With r²SCAN, we obtain for Nd2CuRhO6 [#14] a volume of 12 A^3/atom. With r²SCAN, we obtain for CeY2H6 [#71] a volume of 12 A^3/atom. Calculations on ScAlTiO5 [P-1] with r²SCAN yield a volume of 10 A^3/atom. Calculations on BaAu2SiS4 [#20] with r²SCAN yield a volume of 24 A^3/atom. With r2SCAN+D4, we obtain for La2I3Br2 [#11] a volume of 37 A^3/atom. Calculations on LaInSe3 [#62] with r2SCAN+rVV10 yield a volume of 26 A^3/atom. Calculations on NbWFe4 [P63mc] with PBEsol yield a volume of 12 A^3/atom. Calculations on Ti3B [I4/mmm] with r²SCAN yield a volume of 14 A^3/atom. Calculations on ZnZrTe3 [#6] with r2SCAN+rVV10 yield a volume of 30 A^3/atom. With r²SCAN, we obtain for Ca2Cu2Te3 [#2] (spin-restricted) a volume of 27 A^3/atom. With r2SCAN+rVV10, we obtain for ZnRh2SnO6 [#164] a volume of 11 A^3/atom. With r²SCAN, we obtain for MgCdSi [#186] a volume of 21 A^3/atom. With r²SCAN, we obtain for Co10SnB3 [Fm-3m] a volume of 10 A^3/atom. Calculations on SbAsS3 [Pnma] with HSE06+D3 yield a volume of 22 A^3/atom. Calculations on spinel CdGa2O4 [Fd-3m] with r2SCANh yield a volume of 11 A^3/atom. Calculations on Al4GeC2 [P-3m1] with r²SCAN yield a volume of 15 A^3/atom.